DFT results

- Nb<sub>3</sub>Mo<sub>7</sub> in #12: r²SCAN second-order elastic constant C<sub>11</sub> 414 GPa, second-order elastic constant C<sub>12</sub> 152 GPa, second-order elastic constant C<sub>13</sub> 164 GPa, second-order elastic constant C<sub>22</sub> 372 GPa, second-order elastic constant C<sub>23</sub> 206 GPa, second-order elastic constant C<sub>33</sub> 361 GPa
- iridarsenite (IrAs<sub>2</sub>): r²SCAN second-order elastic constant C<sub>44</sub> 101 GPa, second-order elastic constant C<sub>55</sub> 93.8 GPa, second-order elastic constant C<sub>66</sub> 119 GPa, second-order elastic constant C<sub>15</sub> 13.6 GPa, second-order elastic constant C<sub>25</sub> -19.6 GPa, second-order elastic constant C<sub>35</sub> -29.9 GPa
- Cd2OSe in Cmc21: r²SCAN second-order elastic constant C<sub>11</sub> 119 GPa, second-order elastic constant C<sub>12</sub> 50.6 GPa, second-order elastic constant C<sub>13</sub> 55.8 GPa, second-order elastic constant C<sub>22</sub> 100 GPa, second-order elastic constant C<sub>23</sub> 67.0 GPa, second-order elastic constant C<sub>33</sub> 82.3 GPa
- GeCl<sub>2</sub> in #15: r²SCAN+rVV10 (remark: elastically unstable) second-order elastic constant C<sub>11</sub> 30.4 GPa, second-order elastic constant C<sub>12</sub> 8.6 GPa, second-order elastic constant C<sub>13</sub> 16.9 GPa, second-order elastic constant C<sub>22</sub> 14.7 GPa, second-order elastic constant C<sub>23</sub> 6.8 GPa, second-order elastic constant C<sub>33</sub> 19.6 GPa